Calculated properties

| Formula | Symmetry | Theory | Result |
|---|---|---|---|
| OTi3 | #167 | SevenNet-l3i5 (machine-learned potential) | largest normal-mode wavenumber at the simulation cell's Brillouin-zone center 314.5 cm^-1 |
| Au4LaPd6Sr | #71 | HSE06 | largest normal-mode wavenumber at the simulation cell's Brillouin-zone center 225.4 cm^-1 |
| AuPd | #8 | PET-MAD-S 1.6 (machine-learned potential) | largest normal-mode wavenumber at the simulation cell's Brillouin-zone center 177.4 cm^-1; ΔH_mix from the P63/mmc end members Pd and Au -74.78 meV/atom |
| Mg2Hg2TeSe3 | Cm | r²SCAN | largest normal-mode wavenumber at the simulation cell's Brillouin-zone center 287.4 cm^-1; enthalpy of mixing ΔH_mix from the Cm end members MgHgSe2 and MgHgTe2 10.93 meV/atom |